Computed values

With PBEsol+SOC, we obtain for Co9ZnGa2 (P4/mmm, No. 123) ((001) in-plane biaxial strain of -4.5%) a magnetic moment of 1.0 μB/atom.
Calculations on FePd2Se2 (Ibam, No. 72) (-2.4% uniaxial strain parallel to [010]) with HSE06 yield a magnetic moment of 0.4 μB/atom.
With PBEsol, we obtain for Hf3TiFe8 (R3m, No. 160) (remark: doubtful) a magnetic moment of 1.0 μB/atom.
Calculations on VCrPt6 (P-6m2, No. 187) with HISS yield a magnetic moment of 0.5 μB/atom.
With PBEsol, we obtain for Sc8Mn3SnN2 (Amm2, No. 38) (in the unit cell of Sc8SnGe3N2) a magnetic moment of 0.5 μB/atom.
With GAM, we obtain for FeSbO4 (I41md, No. 109) a magnetic moment of 0.0 μB/atom.
Calculations on BaIrRhO6 (P-31m) with LDA yield a magnetic moment of 0.0 μB/atom.
Calculations on Cs2MnCl4 (I4/mmm) with LMBJ (remark: not the ground state) yield a magnetic moment of 0.7 μB/atom.